Computed values

A Si dangling bond (backed by two Si and one Ge, a centre of the Pb family) near the interface of SiO2/Si0.75Ge0.25(001) strained to Si (0.9 Å into the Si0.75Ge0.25 from interface 1, total charge 0, reaction: Si• + NH3 → Si-NH2 + H) was studied in r2SCAN+rVV10 (remark: one path at one site in one model; the bonds that change differ from those named; the released atom ends up bonded, not free; may include a change elsewhere in the stack; the products have a lower arrangement; not checked against measurements), where its energy of the final state relative to the neutral dangling bond alone and NH3 in the gas equals -0.15 eV. Within LC-ωPBE, a Si dangling bond (backed by two Si and one O) near the interface of HfO2/SiO2 on Si(001) (0.6 Å into the Si from interface 1, the upper (001) face of Si against SiO2, total charge 0, reaction: Si• + NH3 → Si-NH2 + H) (remark: one path at one site in one model; the bonds that change differ from those named; the released atom ends up bonded, not free; may include a change elsewhere in the stack; the products have a lower arrangement; not checked against measurements) is found to have an energy of the final state relative to the neutral dangling bond alone and NH3 in the gas of -0.33 eV.